monoclinic BiInTe3 (Cm, #8) by rev-vdW-DF2 → volume 33.1 Å³/atom
monoclinic ordered Cd0.5Hg0.5Se (Cm, #8) by GGA-PBEsol → volume 28.6 Å³/atom
tetragonal AsCu4 (I4/m, #87) by GGA-PBEsol → volume 12.3 Å³/atom
monoclinic AgAu5CuPd (C2/c, #15) by r2SCAN meta-GGA → volume 16.5 Å³/atom
hexagonal La2NiPdSb2 (P-6m2, #187) by GGA-PBEsol → volume 23.8 Å³/atom
orthorhombic AgCaGe2 (Pnma, #62) by GGA-PBEsol → volume 20.7 Å³/atom
rhombohedral GeSb2Se4 (R3m, #160) by rev-vdW-DF2 → volume 26.0 Å³/atom
hexagonal AgIn3Ir2Y3 (P-62m, #189) by GGA-PBEsol → volume 21.0 Å³/atom
tetragonal ScZn2Zr (P4/mmm, #123) by r2SCAN+SOC → volume 18.4 Å³/atom
trigonal AsCSb2Zr4 (P-3m1, #164) by GGA-PBEsol → volume 19.5 Å³/atom
Nb4SbSe8 (F-43m) by r2SCAN+D3(BJ) → volume 23.1 Å³/atom
cubic CoRhV6 (Pm-3, #200) by HSE06 hybrid DFT → volume 12.6 Å³/atom
tetragonal AgCuIn2S4 (I-42m, #121) by GGA-PBEsol → volume 22.2 Å³/atom
Nb4Ni3PtSi8 (I-42m) by PET-OMat-S (machine-learned potential) → volume 14.4 Å³/atom
monoclinic AuGaGeSe4 (C2, #5) by GGA-PBEsol → volume 24.1 Å³/atom
orthorhombic Sn2Sr3Zn2 (Immm, #71) by PET-OMat-S (machine-learned potential) → volume 31.6 Å³/atom